Calculated properties

[GGA-PBEsol] TaRh2 (Cmmm), +1.5% biaxial strain in the (100) plane, other dimensions held: theoretical energy gap = 0.00 eV
[rVV10] C18H8B2N4O4 (P-1, #2): theoretical energy gap = 0.41 eV
[r²SCAN] RhNi7 (Fm-3m, #225): theoretical energy gap = 0.00 eV
[HSE06+D3] C6H18SSi2 (C2/c, #15), pressure: 8 GPa: theoretical energy gap = 5.98 eV
[r²SCAN] CsKTeSe (P3m1): theoretical energy gap = 0.94 eV
[HSE] La4Y2Si3Se3 (C2/m): theoretical energy gap = 0.00 eV
[CAM-B3LYP] C20H17N3O3 (P1, #1), pressure: 1 GPa: theoretical energy gap = 6.88 eV
[GGA-PBEsol] Zn4P (Pm-3m, #221): theoretical energy gap = 0.00 eV